First-principles data

We ran r2SCAN+rVV10 on the reaction O-Si(OEt)3* + H2O → O-Si(OH)(OEt)2* + EtOH (co-reactant's ligand exchange; following O-H* + Si(OEt)4 → O-Si(OEt)3* + EtOH; the grafted Si is bonded to two O of the surface) on hydroxylated monoclinic HfO₂(1̄11) surface with terminal and bridging OH densities of 2.3 and 2.3 nm⁻², respectively (1.31 nm² surface cell) and found that its d(H–O) at the TS (bond formed) is 1.24 Å, its d(Si–O) at the TS (bond formed) is 1.83 Å, its R(O-H) in the transition-state geometry, bond broken is 1.16 Å, its R(Si-O) in the transition-state geometry, bond broken is 2.86 Å, its R(Hf-O) in the transition-state geometry, bond broken is 2.13 Å and its minimum possible magnitude of the imaginary frequency at the saddle point is 199 cm^-1.
When the bimolecular gas-phase exchange MoF₅ + SiH₂Cl₂ → MoHF₄ + SiHCl₂F is calculated with PBE0-D3(BJ)//ωB97X-D3(BJ) (remark: not checked against measurements), the molar reaction enthalpy Δ_rH at T = 298 K is -49.8 kJ/mol.
When In-on-P substitution close to the interface of a pseudomorphic In₀.₅Ga₀.₅As layer on InP(001) (5.2 Å deep in InP, measured from interface 1, 4-fold coordinated by In) is calculated with HISS (remark: one site in one model; one charge is only metastable; the same calculation in HSE06 missed its lab check), the trap energy E_T − E_V for the -1/-2 transition, with respect to the In₀.₅Ga₀.₅As valence band is 1.02 eV.
We ran binary-encounter-Bethe (BEB) theory on G0W0 levels//ωB97X-D3(BJ) on gaseous GeMe(OH)2 (name: dihydroxo(methyl)germanium) (remark: not checked against measurements) and found that its total electron ionization cross section at 70 eV is 10.6 Å², its total electron ionization cross section at 100 eV is 10.4 Å², its total electron ionization cross section at 200 eV is 8.44 Å², its total electron ionization cross section at 500 eV is 5.03 Å² and its total electron ionization cross section at 1000 eV is 3.06 Å².